Crystal & Symmetry & Case & Method & Remark & Result \\
\hline
reaction Al(Me-amd)(CH3)* → Al(Me-amd)* + CH3* on Ru(10-11) & - & Me-amd: N,N'-dimethylacetamidinate & RPBE//rev-vdW-DF2 & - & forward activation barrier from the adsorbed reactant 0.87 eV \\
elementary step CO$_2$* → CO* + O* on O-covered Rh(111) with 9.9 preadsorbed O atoms per nm² & - & 1.01 nm² surface supercell & RPBE//rev-vdW-DF2 & the layer rearranges into a higher form than its reference, and a lower one may exist; the search may have missed a lower arrangement of the layer; the reactant is unbound in this method, so this means little & forward activation barrier from the adsorbed reactant 2.88 eV \\
Si & Fd$\bar{3}$m, No. 227 & substitutional Fe on the Si site at the interstitial-type Frank partial dislocation, Burgers vector 1/3⟨111⟩, line along ⟨110⟩, fault plane (111), core structure: 5/7 ring, with every atom fourfold, one defect per 15.4 Å of line & dielectric-dependent r2SCAN hybrid on r2SCAN geometries & the same calculation in r2SCAN missed its lab check & segregation energy from the bulk (charge state -1) to the dislocation core (charge state 0), Fermi level at mid-gap, sign chosen so that positive means attraction 1.55 eV \\
single Sn atom adsorbed on graphene & - & no chemical reaction with the support & rev-vdW-DF2 & the same calculation in r2SCAN+rVV10 missed its lab check; the program warned about an electronic state & single-atom adsorption strength relative to the gas-phase atom (higher = more strongly bound) 0.49 eV \\
amorphous In-Zn mixed oxide with a molar In-to-Zn ratio of 1:2 & - & In atom (bonded to 5 O at 2.09 to 2.18 Å), non-defective cell, melt-quench realization 1 & HSE06 on r2SCAN geometries & such values missed their lab check, which had only other elements; a learned potential made the glass & QCC C_Q for In-115 211 MHz \\
amorphous TiO2 with 4.1 OH per nm² & - & HfCl4 adsorbed on a full inhibitor layer of butanethiol (bound by BuSH + OH* → C4H9S* + H2O; 2.7 per nm²), 1.46 nm² cell, gas at 10 Pa & transition-state theory on HSE06-D3(BJ)//r2SCAN+rVV10 & not checked against measurements; one patch of a glass that a learned potential made; with estimated vibrations & log10(equilibrium coverage) of the molecularly adsorbed species at 250 °C, as a fraction of sites and with reactions neglected 0.0 \\
the gas-phase dissociative ionization e⁻ + TiCpF3 → TiCpF2⁺ + F + 2 e⁻ & - & - & PBE0-D3(BJ)//ωB97X-D3(BJ) & not checked against measurements & 0 K thermochemical threshold energy 12.90 eV \\
aqueous oxidation of the Si-H bond of Si(OSiH3)3-H (a cluster model of silicon's native oxide) by H2O2 with NH3 & - & stepwise oxidation mechanism, with 3 additional explicit waters, etchant as a preformed complex at 1 M & r2SCAN-D4/SMD//B3LYP-D4 & this method missed its lab check & free energy of the pre-reaction complex with respect to the isolated reactants at 25 °C 35.3 kJ/mol; Gibbs free energy of the first transition state (Si-O bond formation) relative to the separated reactants at 25 °C 59.7 kJ/mol; Gibbs free energy change for forming the intermediate adduct from the separated reactants at 25 °C 27.3 kJ/mol; Gibbs free energy change from the free reactants to the second transition state (H–O bond forms as the Si–H and O–O bonds break) at 25 °C 39.6 kJ/mol; Gibbs energy ΔG of the post-reactive complex relative to the reactants at infinite separation (25 °C) -438.8 kJ/mol \\
gas-phase dissociative ionization e⁻ + Mo(EtCp)(CO)2 → Mo(CO)2⁺ + EtCp + 2 e⁻ & - & - & r2SCAN-D4//ωB97X-D3(BJ) & not checked against measurements & 0 K thermochemical threshold energy 11.51 eV \\
amorphous mixed oxide of indium, gallium and zinc in the atomic proportions 3:1:1 & - & O atom (bonded to 3 In and 1 Zn; 2.85 Å from the defect) at an O vacancy (charge 0; the missing O was bonded to 3 In and 1 Ga; nearest metals Ga at 1.6 Å, In at 1.8 Å, In at 2.4 Å, In at 2.7 Å and In at 3.4 Å) & DFT-r2SCAN & not checked against measurements; a learned potential made the glass; with the core hole its sign may differ & O 1s binding energy shift without final-state effects, relative to the O average in the defect-free film 0.26 eV; O 1s binding energy shift without final-state effects, relative to the same atom in the absence of the defect 0.25 eV \\
dried amorphous SiO$_2$ substrate with exposed, strained silicon sites and 1.4 × 10¹⁴ free OH groups per cm² & - & C atom (bonded to 3 H, and to Si of the surface) of intact adsorbed AlMe3, at a coverage of 0.69/nm² & r2SCAN ΔSCF on r2SCAN+rVV10 geometries & not checked against measurements; one small patch, and a learned potential made the glass; the surface is metastable, as it has a lower form; partly dissociated, with a bond stretched by over 18%; at best metastable, as a reacted form is lower & C 1s core-level shift with respect to C bound to 3 H and Al in gaseous TMA 1.05 eV; initial-state component of the C 1s chemical shift with respect to C with one Al and 3 H neighbours in trimethylaluminium vapour 1.90 eV; final-state (screening) part of the C 1s shift (relative to C bonded to 3 H and Al in gaseous AlMe3) -0.85 eV \\
association complex formed by Nb(CH$_3$)$_3$Cl$_2$ and AlH$_3$ in the gas phase before they exchange ligands to yield NbH(CH$_3$)$_3$Cl and AlH$_2$Cl & - & singlet state & ωB97M-V//ωB97X-D3(BJ) & not checked against measurements & enthalpy relative to the separated reactants at 298 K -66.1 kJ/mol \\
gas-phase reaction ScMe3 + H2O → ScMe2(OH) + CH4 & - & - & ωB97M(2)//PBE0-D3(BJ) & not checked against measurements & reaction enthalpy change, ΔH$_{rxn}$ (298 K) -205.2 kJ/mol \\
low-density amorphous InGaZnO$_4$ (4.75 g/cm³) & - & Zn atom (neighbours O at 1.83, 1.90 and 2.06 Å; nearest metal In at 2.86 Å), non-defective cell, melt-quench realization 6 & HSE06 ΔSCF on r2SCAN geometries & not checked against measurements; a learned potential made the glass & Zn 2p core-level binding energy shift relative to the Zn average in the defect-free film 0.52 eV \\
gaseous PHCl2⁺ & - & doublet, cation of: dichlorophosphine & ωB97X-D3(BJ) & - & zero-point vibrational energy 0.344 eV \\
restructured pre-fluorinated w-ZnO(10$\bar{1}$0) carrying F, after O-to-F exchange of 0.7 O nm⁻² at 2 F per O removed & - & reaction O(surface) + F2(g) → 2 F(surface) + 1/2 O2(g), surface unit cell of 1.34 nm² & HSE06//r2SCAN+rVV10 & not checked against measurements; a rebuilt layer, which a real surface needn't reach & average reaction energy from zero to this coverage -4.50 eV \\
substitutional As on the Rh site 0.8 Å below the Si-terminated (011) surface of MnP-type RhSi & - & b < a < c setting, As relaxes off-site & rev-vdW-DF2 & metastable, as the impurity lies lower away from the site & perpendicular height of arsenic measured from the outermost atoms of the clean surface 0.75 Å; off-site relaxation distance of arsenic 1.58 Å; nearest As–Si separation 2.37 Å; nearest As–Rh separation 2.77 Å; Bader net atomic charge Q(As) -0.23 e; largest shift in a host atom's position 0.52 Å \\
NbOsTe$_4$ & Pmn2$_1$, No. 31 & r2SCAN-relaxed structure, a < b < c & r2SCAN + SOC + Boltzmann transport with a constant mean free path & the same calculation in r2SCAN missed its lab check; without dispersion, so weakly bound layers or chains may lie too far apart; so anisotropic that a polycrystal's value can lie far from the mean & apparent carrier concentration from the magnitude of the mean Hall coefficient at 295 K 0.606 ×10²² cm⁻³; Hall mobility per nm of mean free path at 295 K 1.74 cm²/(V s) \\
adsorbed AlCl2F on Al-terminated Al3Ti(110) & - & - & rev-vdW-DF2 & - & ΔZPE of adsorption 0.01 eV; total net Bader charge summed over the adsorbate atoms -1.20 e; Δφ on adsorption at 1.4 nm² per adsorbate 0.53 eV; highest harmonic vibrational frequency of the adsorbate 463 1/cm \\
hydroxylated monoclinic ZrO2(-111), with 4.5 bridging OH per nm² & - & Zr atom (in C4H13N2OZr; bonded to 2 N and O, and to 2 O of the surface) of the adsorbed product of the step O-Zr(NMe2)3* + H2O → O-Zr(NMe2)2(OH)* + HNMe2 (earlier: Zr(NMe2)4 binds at O-H and loses NMe2 as HNMe2), coverage 0.75 per nm² & r2SCAN+rVV10 & the product may have lower forms & min. Zr-N bond distance 2.08 Å; maximum bond distance r$_{max}$(Zr–N) 2.19 Å; Zr–O bond length 2.12 Å; minimum Zr–O bond distance to the substrate 1.90 Å; d$_{max}$(Zr–O) to the surface 2.20 Å; z − z(top heavy atom of the adsorbate-free surface) 1.2 Å \\
amorphous mixed oxide of indium, gallium and zinc in the atomic proportions 5:1:3 & - & O atom (bonded to 4 In; 2.93 Å from the defect) at an O vacancy (charge 0; the missing O was bonded to 2 In, 1 Ga and 1 Zn; nearest metals Ga at 1.7 Å, Zn at 1.7 Å, In at 2.5 Å, In at 3.0 Å and Ga at 3.5 Å) & LAK on r2SCAN geometries & such values missed their lab check; a learned potential made the glass & C_Q(¹⁷O) 1.80 MHz \\
wurtzite Al0.75Sc0.25N with Ga on 16.7% of the cation sites & - & (0001) film at +2% biaxial strain, one quasi-random Al28Sc12Ga8N48 cell, uniform polarization reversal through the layered hexagonal structure & DFT-r2SCAN & the same calculation in r2SCAN+rVV10 missed its lab check; real films switch at far lower fields & E$_c$ (intrinsic, max. path slope, forward) 22.0 MV/cm; theoretical intrinsic coercivity from the steepest slope of the polarization-reversal path, backward 21.5 MV/cm \\
TiN & Fm$\bar{3}$m, No. 225 & relaxed (110)[1$\bar{1}$0] shear, constant hydrostatic P = 4 GPa, stress and strain measured from the pressurized state & DFT-PBEsol & past the first instability in r2SCAN & true stress in shear at 14% strain 31.5 GPa; true stress in shear at 17.5% strain 34.3 GPa; true stress in shear at 21% strain 34.9 GPa; true stress in shear at 24.5% strain 34.2 GPa; true stress in shear at 28% strain 32.7 GPa \\
amorphous In-Ga-Zn oxide (In:Ga:Zn = 1:2:1) & - & Zn atom (neighbours O at 1.94, 1.96, 1.97 and 2.31 Å; H at 1.69 Å; nearest metal Zn at 3.10 Å; 1.69 Å from the defect) at interstitial H (charge 0; as H on metal; nearest metals Zn at 1.7 Å, Zn at 2.6 Å, Ga at 2.9 Å, Ga at 3.2 Å and Zn at 3.3 Å) & DFT-r2SCAN & a learned potential made the glass; the structure isn't a minimum in HSE06; the isotropic part lacks core polarization; this form is never the stable one in HSE06 & isotropic part of the ⁶⁷Zn hyperfine interaction -14.0 MHz; ⁶⁷Zn hyperfine tensor eigenvalue closest to zero 9.0 MHz; intermediate-magnitude ⁶⁷Zn A-tensor principal component -19.5 MHz; ⁶⁷Zn hyperfine principal value (largest in magnitude) -31.6 MHz \\